crystal	case	theory	remark	result
C_O with added H near the a-Al₂O₃/a-In₃GaZn₂O₈ interface	2.3 Å into the amorphous In3GaZn2O8 from interface 1	TASK	one site in one model; the glass itself may hold the carrier; the passivant doesn't stay bonded at the defect; includes a wider rearrangement of the stack; an unsure charge correction; the same calculation in HSE06 missed its lab check	E(+5/-1) − EV, with EV of amorphous In₃GaZn₂O₈ 1.79 eV
Zn replacing Hf near the interface of an amorphous HfO₂ layer on amorphous In₃GaZn₂O₈	2.0 Å into the amorphous HfO2 from interface 1, at a site bonded to 8 O	hybrid DFT (HSE06)	one site in one model; a metastable level; includes a wider rearrangement of the stack; involves a charge at which the stack's own anions bond to each other; this method missed its lab check	E(+1/0) − EV, with EV of amorphous In₃GaZn₂O₈ 0.69 eV; EC − Et (+1/0, a-In₃GaZn₂O₈) 1.57 eV; E(+1/0) − EV, with EV of amorphous HfO₂ 1.12 eV; EC − Et (+1/0, a-HfO₂) 4.43 eV